Calculations on monoclinic Nb$_{2}$O$_{5}$ [C2/m] ([100] axis strained uniaxially by -0.8%) with r2SCAN yield a calculated smallest valence-to-conduction band gap at the same k-point of 3.166 eV. When unstrained Nb2O5 (orthorhombic, Pbam) is measured, the band gap is 3.5 eV.
Calculations on orthorhombic SiTe [Cmc2$_{1}$] (-2% isotropic strain within the (010) plane) with MN12-SX yield a calculated smallest valence-to-conduction band gap at the same k-point of 1.182 eV.
Calculations on monoclinic As$_{4}$Se$_{5}$ [P2$_{1}$/m] (constrained to the As$_{4}$S$_{5}$ lattice) with HSE06+D3(BJ) yield a calculated smallest valence-to-conduction band gap at the same k-point of 1.803 eV.
Calculations on CsK3Zn2Se4 [Cm] with RS-DDH yield a calculated smallest valence-to-conduction band gap at the same k-point of 3.794 eV.
With AM05, we obtain for Ga2AlP3 [I-4m2] a calculated smallest valence-to-conduction band gap at the same k-point of 1.756 eV.
Calculations on 4H-SiC (-1.5% isotropic strain within the (10$\bar{1}$0) plane) with HSE06 yield a calculated smallest valence-to-conduction band gap at the same k-point of 4.367 eV. In experiments on unstrained SiC (cubic, F-43m), the smallest direct gap is 6.0 eV (300 K).
With AK13, we obtain for tetragonal TaN [I4$_{1}$md] (+1.6% isotropic strain within the (001) plane) a calculated smallest valence-to-conduction band gap at the same k-point of 0.987 eV.
With SCAN0, we obtain for trigonal SrPbSO$_{6}$ [P312] a calculated smallest valence-to-conduction band gap at the same k-point of 4.079 eV.
Calculations on BSi2Sb [I-42d] with vdW-DF2 (remark: doubtful: the gap is so narrow that the bands may be crossed or inverted) yield a calculated smallest valence-to-conduction band gap at the same k-point of 0.121 eV.
Calculations on ferroelectric orthorhombic HfO$_{2}$ ([001] axis strained uniaxially by -3%) with GW (G₀W₀@r2SCAN) yield a calculated smallest valence-to-conduction band gap at the same k-point of 6.458 eV. In experiments on unstrained HfO2 (phase not stated), the smallest direct gap is 5.9 eV.
With HSE06, we obtain for CdPbC4N4S4 [C2] a calculated smallest valence-to-conduction band gap at the same k-point of 3.991 eV.
With rMS-RPBEl, we obtain for RuIn3 [P42/mnm] (+2.4% uniaxial strain along [110], other dimensions held) a calculated smallest valence-to-conduction band gap at the same k-point of 0.587 eV.
Calculations on cubic ZrPtGe [F$\bar{4}$3m] (-4.5% (001) biaxial strain, out-of-plane dimension fixed) with DD-r2SCANH yield a calculated smallest valence-to-conduction band gap at the same k-point of 2.454 eV.
Calculations on rhombohedral ordered Mg$_{0.25}$Cd$_{0.75}$Te [R3m] with DD-RSH-CAM yield a calculated smallest valence-to-conduction band gap at the same k-point of 2.162 eV.
With HSE06+D3(BJ), we obtain for trigonal HfPt$_{3}$S$_{8}$ [P$\bar{3}$m1] (-1.5% isotropic strain within the (0001) plane) a calculated smallest valence-to-conduction band gap at the same k-point of 1.610 eV, an energy difference ΔE with respect to the unstrained lattice of 6.235 meV/atom and an average in-plane normal stress (+ tensile, − compressive) of -3.691 GPa.
With r2SCAN0+SOC, we obtain for cubic ordered BaZr$_{0.5}$Ti$_{0.5}$O$_{3}$ [Fm$\bar{3}$m] a calculated smallest valence-to-conduction band gap at the same k-point of 4.928 eV.